When the Fe-Al compound Fe5Al2 (R-3m) is calculated with PBEsol+DMFT, the largest lasting moment of a d shell in the paramagnet is 2.208 μB and the largest instantaneous moment of a d shell is 2.538 μB.
When Cu4SnSiS6 (Cm) (-3.6% biaxial strain in the (001) plane) is calculated with PET-OMat-S (machine-learned potential) (remark: without LO-TO splitting), the highest zone-center phonon frequency is 528 cm-1.
We ran HSEsol+SOC on PtTiGeSi (Pmn21) and found that its computed band gap is 0.0 eV.
When the Sc-Ni compound Sc3Ni (Immm) is calculated with r2SCAN meta-GGA, the volume is 20 Å³/atom.